Calculations on YScAlN3 (Imm2) with PBEsol (remark: without LO-TO splitting) yield a highest zone-center phonon frequency of 604 cm-1.